First-principles data

We ran CCSD(T)//ωB97X-D3(BJ) on gaseous InH2(SMe) (name: dihydrido(methanethiolato)indium) (remark: not checked against measurements) and found that its vertical ionization energy is 9.02 eV, its adiabatic ionization energy is 8.55 eV, its vertical electron affinity is 0.17 eV, its adiabatic electron affinity is 0.75 eV and its anion vertical detachment energy is 1.51 eV.

When gaseous Zn(iPr)2 (name: diisopropylzinc) is calculated with B2GP-PLYP-D3(BJ)//ωB97X-D3(BJ), the vertical ionization energy is 8.07 eV.

We ran r²SCAN-D4//ωB97X-D3(BJ) on gaseous SiMe(OMe) (name: methoxo(methyl)silicon) (remark: not checked against measurements) and found that its vertical ionization energy is 8.11 eV and its adiabatic ionization energy is 7.66 eV.

When gaseous ClNO2 (name: nitryl chloride) is calculated with ωB97M-V//ωB97X-D3(BJ) (remark: not checked against measurements), the vertical ionization energy is 12.34 eV, the adiabatic ionization energy (the cation is in loosely held pieces) is 10.87 eV, the vertical electron affinity is 0.52 eV and the adiabatic electron affinity (the anion is much stretched) is 2.56 eV.

When gaseous VBr4 (name: vanadium tetrabromide) is calculated with PBE0-D3(BJ)//ωB97X-D3(BJ) (remark: not checked against measurements; the double hybrid and the other functionals disagree), the vertical ionization energy is 8.88 eV and the adiabatic ionization energy is 8.78 eV.

When gaseous AlMe2(PH3) (name: dimethyl(phosphine)aluminium) is calculated with ωB97M-V//ωB97X-D3(BJ) (remark: not checked against measurements), the vertical ionization energy is 5.86 eV, the adiabatic ionization energy is 5.09 eV, the vertical electron affinity is 0.24 eV, the adiabatic electron affinity is 0.66 eV and the anion vertical detachment energy is 0.90 eV.

We ran PBE0-D3(BJ)//ωB97X-D3(BJ) on gaseous Ru(CO)2(N2) (name: dicarbonyl(dinitrogen)ruthenium) (remark: not checked against measurements) and found that its vertical ionization energy is 7.38 eV, its adiabatic ionization energy is 7.30 eV, its vertical electron affinity is 1.30 eV, its adiabatic electron affinity is 1.58 eV and its anion vertical detachment energy is 1.82 eV.

We ran ωB97M-V//ωB97X-D3(BJ) on gaseous BiPh (name: phenylbismuth) (remark: not checked against measurements) and found that its vertical ionization energy is 7.29 eV, its adiabatic ionization energy is 7.26 eV, its vertical electron affinity is 1.25 eV, its adiabatic electron affinity is 1.36 eV and its anion vertical detachment energy is 1.34 eV.

We ran r²SCAN-D4//ωB97X-D3(BJ) on gaseous Al(NCO)2 (name: bis(isocyanato)aluminium) (remark: not checked against measurements) and found that its vertical ionization energy is 8.70 eV, its adiabatic ionization energy is 7.75 eV, its vertical electron affinity is 1.62 eV, its adiabatic electron affinity is 2.13 eV and its anion vertical detachment energy is 2.67 eV.

We ran r²SCAN-D4//ωB97X-D3(BJ) on gaseous ZrF4(OMe2) (name: (dimethyl ether)tetrafluorozirconium) (remark: not checked against measurements) and found that its vertical ionization energy is 11.11 eV and its adiabatic ionization energy (the cation is in loosely held pieces) is 10.01 eV.

We ran ωB97M-V//ωB97X-D3(BJ) on gaseous Ru(C6H6)(chd) (name: (benzene)(1,3-cyclohexadiene)ruthenium) (remark: not checked against measurements) and found that its vertical ionization energy is 6.77 eV and its adiabatic ionization energy is 6.16 eV.

We ran ωB97M-V//ωB97X-D3(BJ) on gaseous SiF(NMe2) (name: (dimethylamido)fluorosilicon) (remark: not checked against measurements) and found that its vertical ionization energy is 9.40 eV and its adiabatic ionization energy is 8.95 eV.

When gaseous B2Cl4 (name: diboron tetrachloride) is calculated with B2GP-PLYP-D3(BJ)//ωB97X-D3(BJ), the vertical ionization energy is 10.61 eV, the adiabatic ionization energy is 9.87 eV and the adiabatic electron affinity is 1.78 eV.

We ran ωB97M-V//ωB97X-D3(BJ) on gaseous Nb(NtBu)(OH)3 (name: (tert-butylimido)trihydroxoniobium) (remark: not checked against measurements) and found that its vertical ionization energy is 9.24 eV, its adiabatic ionization energy is 8.30 eV, its adiabatic electron affinity is 0.04 eV and its anion vertical detachment energy is 1.17 eV.

When gaseous SiHFCl (name: chlorofluorosilyl radical) is calculated with PBE0-D3(BJ)//ωB97X-D3(BJ) (remark: not checked against measurements), the vertical ionization energy is 9.33 eV, the vertical electron affinity is 1.17 eV and the anion vertical detachment energy is 2.62 eV.

We ran r²SCAN-D4//ωB97X-D3(BJ) on gaseous C7F8 (name: octafluorotoluene) (remark: this method's mean absolute error is over its lab check's limit) and found that its vertical ionization energy is 9.77 eV and its adiabatic electron affinity is 0.94 eV.